When SnSrSe3 [Pnma] is calculated with r²SCAN+rVV10, the Vzz at the Sr nucleus is -2.72 ×10²¹ V/m², the asymmetry parameter η of the Sr EFG tensor is 0.69, the Sr quadrupolar coupling constant CQ (absolute value) is 20.1 MHz, the Sr NQR frequency ν_NQR (highest line) is 3.21 MHz, the Vzz at the Sn nucleus is -4.37 ×10²¹ V/m² and the asymmetry parameter η of the Sn EFG tensor is 0.64.